DFT results

1. amorphous oxide with a metal composition of In:Ga:Zn = 4:2:3, O atom (bonded to 3 In; 2.76 Å from the defect) at interstitial H (charge -1; as H on metal; nearest metals In at 1.8 Å, In at 2.1 Å, Zn at 2.5 Å, Ga at 2.5 Å and Zn at 3.2 Å): r2SCAN (remark: such values missed their lab check; a learned potential made the glass; usually not the lowest form at this charge) ¹⁷O QCC (C_Q) 4.57 MHz, electric field gradient asymmetry parameter 0.30